| compound | case | method | remark | result |
|---|---|---|---|---|
| a free-standing (-111) film of 5 cation layers cut from monoclinic (P21/c) HfO2 | at -3% biaxial strain, bare | r²SCAN+rVV10 | not checked against measurements | interlayer spacing between cation layers 1 and 2 (numbered from the surface, averaged over both faces) 3.231 Å; interlayer spacing between cation layers 2 and 3 (numbered from the surface, averaged over both faces) 3.233 Å |
| a free-standing (011) film of 10 cation layers cut from polar orthorhombic (Pca21) ZrO2 | polar axis c, bare, faces named by its polarization as cut | r²SCAN+rVV10 | not checked against measurements; the film left that phase as it relaxed, and what it became depends on the search | interlayer spacing between cation layers 1 and 2 (numbered from the positively polarized surface) 1.135 Å; interlayer spacing between cation layers 2 and 3 (numbered from the positively polarized surface) 2.503 Å; interlayer spacing between cation layers 3 and 4 (numbered from the positively polarized surface) 1.296 Å; interlayer spacing between cation layers 4 and 5 (numbered from the positively polarized surface) 2.373 Å; interlayer spacing between cation layers 5 and 6 (numbered from the positively polarized surface) 1.339 Å; interlayer spacing between cation layers 6 and 7 (numbered from the positively polarized surface) 2.372 Å |
| a free-standing (-111) film of 5 cation layers cut from monoclinic (P21/c) Hf0.5Zr0.5O2 | Hf and Zr in alternate planes, with 4 H2O taken up on each face per 44 Å² cell | r²SCAN+rVV10 | not checked against measurements; some molecules are loosely bound and turn easily; sensitive to the arrangement of H | cation layer 1–2 spacing (numbering from the higher-E_vac side) 3.140 Å; cation layer 2–3 spacing (numbering from the higher-E_vac side) 3.149 Å; cation layer 3–4 spacing (numbering from the higher-E_vac side) 3.149 Å; cation layer 4–5 spacing (numbering from the higher-E_vac side) 3.141 Å |